First-principles data

| Formula | Space group | Theory | Atomic volume [Å³/atom] |
|---|---|---|---|
| Ba2SnRuO6 | C2/m | MACE-MPA-0 (machine-learned potential) | 15 |